[GGA-PBEsol] monoclinic BaSr3Pt2I2 (space group Pm, no. 6): formation energy = -1.15 eV per atom
[HSE] hexagonal RbAgS (space group P6_3/mmc, no. 194): formation energy = -0.72 eV per atom
[mBEEF] tetragonal double perovskite Sr2GaSbO6: formation energy = -2.48 eV per atom
[AM05] tetragonal CaSiAs2 (space group I-42d, no. 122) (remark: doubtful: it includes the strain energy of another functional's geometry): formation energy = -0.58 eV per atom
[PET-OMat-S (machine-learned potential)] trigonal HfTi3Si2C6 (space group P3m1, no. 156): formation energy = -0.11 eV per atom
[PET-OMat-S (machine-learned potential)] Zr6GaAl (space group P-6m2): formation energy = -0.29 eV per atom
[r²SCAN] Ra4Sr2Se3S3 (space group C2): formation energy = -2.28 eV per atom
[MACE-MPA-0 (machine-learned potential)] tetragonal HfTiWN3 (space group I4mm, no. 107): formation energy = -1.23 eV per atom
[GGA-PBEsol] Y2O3 (space group P63/mmc): formation energy = -3.58 eV per atom; vs experiment: Y2O3 (Ia-3): formation enthalpy -1906.7 kJ/mol
[HSE] monoclinic Sr2ZnCdO2Te2 (space group Cm, no. 8): formation energy = -1.65 eV per atom
[PET-OMat-S (machine-learned potential)] cubic ScTiFe4 (space group F-43m, no. 216): formation energy = -0.28 eV per atom
[HSE06+D3(BJ)] hexagonal WSe2 (tungsten diselenide) (space group P6_3mc, no. 186) (remark: doubtful: it includes the strain energy of another functional's geometry): formation energy = -0.61 eV per atom; vs experiment: WSe2 (P63/mmc): formation enthalpy -185.5 kJ/mol (powder, 298.15 K, fluorine combustion calorimetry)
[TM] PbCdSSe (space group P3m1): formation energy = -0.53 eV per atom
[HSE] monoclinic MgZn3S2Se2 (space group Pm, no. 6): formation energy = -1.06 eV per atom
[r²SCAN] trigonal RbKCd2Sb2 (space group P-3m1, no. 164): formation energy = -0.52 eV per atom
[optB88-vdW] rhombohedral Zr2Ir3Cd2 (space group R-3m, no. 166) (remark: doubtful: it includes the strain energy of another functional's geometry): formation energy = -0.56 eV per atom